Calculated properties

## a-In-Zn-O (cation ratio In:Zn = 1:2), O atom (bonded to 3 In and 1 Zn; 2.23 Å from the defect) at interstitial H (charge -1; as a hydroxyl; nearest metals Zn at 2.5 Å, Zn at 2.5 Å, In at 2.7 Å, In at 2.9 Å and Zn at 3.0 Å)
LAK on r2SCAN geometries results
remark: such values missed their lab check; a learned potential made the glass; it may ionize in a larger cell; metals trap two of the electrons, and in HSE06 such forms are almost never as stable as charge +1; includes a lasting rearrangement of the glass
¹⁷O quadrupole coupling C_Q (eQV_zz/h): 1.77 MHz